First-principles data

formula & system & theory & Si-Si distance (bond to the leaving group) [Å] \\
\hline
intermediate in the aqueous oxidation of the Si-Si bond of SiH(OH)-Si on an edge of a ten-atom cage cut from silicon and capped with H, as on a (100) face (a cluster model of silicon) by HO2⁻ & 3 further explicit waters, etchant at 1 mol/L, multistep oxidation; at this point: adduct & B3LYP-D4/C-PCM & 2.384 \\